First-principles data

Task: estimate the HSE06-D3(BJ)//r2SCAN+rVV10 result for the etch step (*CH2)SiF2(CH3) + HF(g) + H2O(g) → *CH3 + H2O(g) + SiF3(CH3)(g) (HF breaking the last Si-C back bond, with H2O as the proton's relay) on hydroxylated α-cristobalite SiO₂(101) surface with a single-silanol density of 4.9 OH/nm² (1.63 nm² supercell) (remark: r2SCAN+rVV10 missed its lab check on barriers).
Answer: forward activation barrier starting from the adsorbed reactant 2.10 eV, energy of the TS referenced to the separated reactants 0.87 eV and transition-state energy relative to the adsorbed products 2.93 eV